Computed values

fluorine grain boundary diffusion in fcc rhodium at the Σ9 (114)[1-10] symmetric tilt GB was studied in RPBE (remark: the same calculation in r2SCAN missed its lab check), where its energy of substitutional F relative to the lowest-energy F configuration there equals 0.00 eV, its excess energy of the F_Rh–V_Rh defect complex over the most favorable F state there equals 0.25 eV and its ΔE(F_i) relative to the most stable F state there equals 0.46 eV.

F diffusion in bulk Cu was studied in DFT-PBEsol (remark: the same calculation in r2SCAN missed its lab check), where its energy of substitutional F relative to the lowest-energy F configuration there equals 0.00 eV, its excess energy of the F_Cu–V_Cu defect complex over the most favorable F state there equals 0.59 eV and its ΔE(F_i) relative to the most stable F state there equals 1.00 eV.

Within DFT-PBEsol, F migration along the coincidence-lattice interface of Ir(111) with Si-terminated 3C-SiC(111) (4:3 lattice match, 30° rotation, strains of 1.9% and 1.9% in SiC) (remark: the same calculation in r2SCAN missed its lab check; an idealized interface) is found to have an energy of substitutional F relative to the lowest-energy F configuration there of 0.00 eV, an excess energy of the F_Ir–V_Ir defect complex over the most favorable F state there of 0.28 eV and a ΔE(F_i) relative to the most stable F state there of 1.34 eV.